Computed values

## La2MgNi2 (Immm)
r2SCAN meta-GGA results
occupation n_5d per La atom: 2.6
occupied La 5d band center relative to the Fermi level: -1.90 eV
occupation n_4f per La atom: 0.2
occupied La 4f band center relative to the Fermi level: -1.45 eV
occupation n_3d per Ni atom: 8.9
occupied Ni 3d band center relative to the Fermi level: -1.76 eV

## Ba<sub>4</sub>NaB<sub>10</sub>O<sub>18</sub>BrF<sub>2</sub> (No. 14)
r2SCAN meta-GGA results
occupation n_4p per Br atom: 5.7
occupied Br 4p band centre relative to the VBM: -0.50 eV
occupation n_2p per F atom: 5.8
occupied F 2p band centre relative to the VBM: -2.49 eV